First-principles data

MACE-MPA-0 (machine-learned potential) run on FeRhAg in P4/nmm (remark: not the ground state) finished: lowest optical phonon at the zone centre (negative if imaginary) = 64.73 cm⁻¹
PET-OMAD-S (machine-learned potential) run on Be3CdHg3S7 in R3m finished: lowest optical phonon at the zone centre (negative if imaginary) = 13.13 cm⁻¹
MACE-MPA-0 (machine-learned potential) run on CrCo₅Cu₂ in I4/mmm finished: lowest optical phonon at the zone centre (negative if imaginary) = 137.8 cm⁻¹
PBEsol run on Cu3AuS2 in R32 finished: lowest optical phonon at the zone centre (negative if imaginary) = 49.95 cm⁻¹, mean electronic relative permittivity = 11.98, long-wavelength refractive index (mean over directions) = 3.462
MACE-MPA-0 (machine-learned potential) run on BaAlCuS₃ in Cmcm finished: lowest optical phonon at the zone centre (negative if imaginary) = -41.67 cm⁻¹
MACE-MPA-0 (machine-learned potential) run on CsRbAgSb in P21/m finished: lowest optical phonon at the zone centre (negative if imaginary) = 41.09 cm⁻¹
PBEsol run on YScTl₂S₄ in P2/m finished: lowest optical phonon at the zone centre (negative if imaginary) = 32.93 cm⁻¹
PBEsol run on Mo2Co2Al in Immm finished: lowest optical phonon at the zone centre (negative if imaginary) = 55.94 cm⁻¹
rev-vdW-DF2 run on TlAuSe in P4/nmm finished: lowest optical phonon at the zone centre (negative if imaginary) = -50.54 cm⁻¹
r²SCAN+D3(BJ) run on WMo2TiSe8 in P3m1 finished: lowest optical phonon at the zone centre (negative if imaginary) = 15.56 cm⁻¹
HSE06 run on LuAu2 in P6/mmm, +3.6% uniaxial strain along [0001] finished: lowest optical phonon at the zone centre (negative if imaginary) = 41.72 cm⁻¹
PBEsol run on TaRuCoAl in Pmmm finished: lowest optical phonon at the zone centre (negative if imaginary) = 144.9 cm⁻¹
PET-OMat-S (machine-learned potential) run on MnRu₅Co₆ in Cmmm finished: lowest optical phonon at the zone centre (negative if imaginary) = 132.0 cm⁻¹
PBEsol run on KNaAl₂Ge₂ in P4mm, under 4 GPa finished: lowest optical phonon at the zone centre (negative if imaginary) = 73.42 cm⁻¹
SevenNet-0+D3(BJ) (machine-learned potential) run on NaAlSiO4 in I-4 finished: lowest optical phonon at the zone centre (negative if imaginary) = 138.4 cm⁻¹
PET-OMat-S (machine-learned potential) run on Mg₂ZnBN₃ in P6₃/mmc finished: lowest optical phonon at the zone centre (negative if imaginary) = 42.43 cm⁻¹